rev-vdW-DF2 run on α-cristobalite SiO2(101) with 4.9 single silanols per nm², band of the O-H stretch of weakly hydrogen-bonded OH bonded to Si and Y (one mode per cell) at the reacting site after the step Y-O-H* + HfCl4 → Y-O-HfCl3* + HCl (earlier: YCp3 binds at O-H and loses Cp as CpH, then H2O replaces the grafted group's Cp with OH, releasing CpH (twice)), 1.6 nm² cell (remark: such values missed their lab check in r2SCAN+rVV10; one OH had gained or lost an atom beforehand, which the equation doesn't show; the product may have lower forms) finished: ω_harm = 3474 1/cm